Simulation summary

La_Ga in GaSb was studied in r2SCAN+rVV10, where its Bader charge on La for defect charge state q = +2 equals 1.56 e and its Bader charge on La for defect charge state q = 0 equals 1.47 e.

Within r2SCAN+rVV10, a top La atom (originally bonded to 8 Cl) carrying 2 OiPr (the surface has 2 Cl fewer) on (10-10) LaCl3 surface (1.96 nm² cell) is found to have a Bader charge of the La atom of 2.18 e, a total ligand charge from Bader analysis of -1.38 e, a Δz of the La atom (positive outward) of 0.03 Å, a shortest La–surface bond length of 2.91 Å and a number of bonds anchoring the lanthanum atom to the surface that remain of 6.